Computed values

[DFT (PBEsol)] Ti2CoCu(110) slab (P4mm, #99), slab thickness = 4.3 Å: DOS within ~0.2 eV of EF = 1.178 states/eV per atom, max. atomic spin moment ms = 0.000 Bohr magnetons
[DFT-LDA] LaY2In6 (P6/mmm, #191) (remark: doubtful): DOS within ~0.2 eV of EF = 0.449 states/eV per atom
[DFT (PBEsol)] Mn3Co7 (P4/mmm), (101) surface, 9.6 Å film (remark: not the ground state; doubtful): DOS within ~0.2 eV of EF = 1.297 states/eV per atom, spin polarization P close to the Fermi level = -24.23 %, max. atomic spin moment ms = 3.161 Bohr magnetons
[optB86b-vdW] AlB2-type MgB2(10-11) slab, slab thickness = 8.5 Å: DOS within ~0.2 eV of EF = 0.262 states/eV per atom
[DFT-LDA] ZrReS4 (C2/m), sheet, 1 layer: DOS within ~0.2 eV of EF = 0.476 states/eV per atom
[hybrid DFT (HSE06)] Rh2Pt3 (I4/mmm, #139): DOS within ~0.2 eV of EF = 1.223 states/eV per atom
[hybrid DFT (HSE06)] ZrCrGe(10-10) slab (P-62m, #189), slab thickness = 5.8 Å: DOS within ~0.2 eV of EF = 0.419 states/eV per atom, spin polarization P close to the Fermi level = -21.09 %, max. atomic spin moment ms = 3.632 Bohr magnetons
[N12] Ta2VSi2(100) slab (P4/mbm, #127), slab thickness = 12.9 Å: DOS within ~0.2 eV of EF = 0.711 states/eV per atom
[r2SCAN+D3(BJ)-ATM] Y3AgZn2 (P4/mmm), (101) surface, 6.7 Å film: DOS within ~0.2 eV of EF = 1.095 states/eV per atom
[N12] WMo(100) slab (P4/nmm, #129), slab thickness = 6.7 Å: DOS within ~0.2 eV of EF = 0.884 states/eV per atom
[hybrid DFT (HSE06)] Pt2NiGe4 (R-3m): DOS within ~0.2 eV of EF = 0.276 states/eV per atom
[r2SCAN+SOC] BaAu2AgGa(100) slab (I-4m2, #119), slab thickness = 4.4 Å: DOS within ~0.2 eV of EF = 0.390 states/eV per atom
[AM05] Ti4TaRu5 (P4/mmm, #123) (remark: doubtful): DOS within ~0.2 eV of EF = 0.455 states/eV per atom
[DFT (PBEsol)] V2Mo2C3(001) slab (C2/m, #12), slab thickness = 5.1 Å: DOS within ~0.2 eV of EF = 0.579 states/eV per atom
[DFT (PBEsol)] Ag5In4 (P-1): DOS within ~0.2 eV of EF = 0.323 states/eV per atom
[DFT (r2SCAN)] BaAgSi, (11-20) film, about 11 Å thick (on the ordered crystal's own axes), with Zn for the outermost Ag: DOS within ~0.2 eV of EF = 0.595 states/eV per atom
[DFT-LDA] Ti2SiAsTe2 (P-4m2, #115): DOS within ~0.2 eV of EF = 0.383 states/eV per atom, polycrystalline shear modulus in the Voigt-Reuss-Hill approximation = 38.27 GPa, E_VRH = 94.07 GPa, C11 = 184.8 GPa, C12 = 56.86 GPa, C13 = 27.93 GPa
[PBEsol+SOC] MnFe (P-6m2, #187): DOS within ~0.2 eV of EF = 1.165 states/eV per atom
[DFT (r2SCAN)] Bi2AsTe (R-3m) (remark: doubtful): DOS within ~0.2 eV of EF = 0.611 states/eV per atom, average Fermi velocity = 9.277 10⁵ m/s
[DFT (PBEsol)] CuAl2-type Cr2B(100) slab, slab thickness = 7.6 Å: DOS within ~0.2 eV of EF = 0.927 states/eV per atom, spin polarization P close to the Fermi level = 9.27 %, max. atomic spin moment ms = 1.289 Bohr magnetons
[DFT (PBEsol)] GdCu2Si2(100) slab (I4/mmm, #139), slab thickness = 7.9 Å (remark: doubtful): DOS within ~0.2 eV of EF = 0.564 states/eV per atom
[DFT (PBEsol)] Zr2VFe3(10-10) slab (P63/mmc, #194), slab thickness = 8.7 Å (remark: doubtful): DOS within ~0.2 eV of EF = 1.126 states/eV per atom, spin polarization P close to the Fermi level = -5.50 %, max. atomic spin moment ms = 1.976 Bohr magnetons
[DFT (r2SCAN)] Mg4Rh5Zn(110) slab (P4/mmm, #123), slab thickness = 8.7 Å: DOS within ~0.2 eV of EF = 0.647 states/eV per atom
[hybrid DFT (HSE06)] Au3Cu(001) slab (Pmmn, #59), slab thickness = 9.8 Å (remark: doubtful): DOS within ~0.2 eV of EF = 0.249 states/eV per atom
[optPBE-vdW] CeN (Fm-3m): DOS within ~0.2 eV of EF = 1.504 states/eV per atom, average Fermi velocity = 1.808 10⁵ m/s
[r2SCAN+SOC] AuAg4(110) slab (I4/mmm, #139), slab thickness = 8.1 Å (remark: doubtful): DOS within ~0.2 eV of EF = 0.303 states/eV per atom
[HISS] AlB2(10-11) slab (P6/mmm, #191), slab thickness = 14.2 Å: DOS within ~0.2 eV of EF = 0.068 states/eV per atom
[hybrid DFT (HSE06)] TiPt2(010) slab (Immm, #71), slab thickness = 9.4 Å: DOS within ~0.2 eV of EF = 0.653 states/eV per atom
[BLYP] RhNi3Al4 (P4/mmm), (110) surface, 10.2 Å film: DOS within ~0.2 eV of EF = 0.498 states/eV per atom
[r2SCAN+rVV10] Ni6Zn2Ge(10-10) slab (P-62m, #189), slab thickness = 5.9 Å: DOS within ~0.2 eV of EF = 0.896 states/eV per atom
[hybrid DFT (HSE06)] Sc2N(11-20) slab (R-3m, #166), slab thickness = 4.8 Å: DOS within ~0.2 eV of EF = 0.818 states/eV per atom
[DFT-LDA] HfCoAl2 (Cmcm, #63): DOS within ~0.2 eV of EF = 0.511 states/eV per atom